Calculated properties

Within r2SCAN+rVV10//rev-vdW-DF2, SiH4 adsorbed on Mo(110) precovered with 8.9 Cl per nm² (1.12 nm² cell) (remark: the same calculation in rev-vdW-DF2 missed its lab check on clean surfaces; an adsorbed state may be short-lived; it may split as it lands; it binds differently on the clean surface) is found to have a change in adsorbate binding energy from the clean surface (positive = weakened, negative = strengthened) of 2.59 eV.

HCOO adsorbed on a (0001) ruthenium surface already carrying 1.9 ethylcyclopentadienyl ligands per square nanometer (supercell area of 1.59 nm²) was studied in RPBE//rev-vdW-DF2 (remark: the same calculation in rev-vdW-DF2 missed its lab check on clean surfaces; the clean surface's cell may differ in width), where its change in adsorbate binding energy from the clean surface (positive = weakened, negative = strengthened) equals 0.13 eV.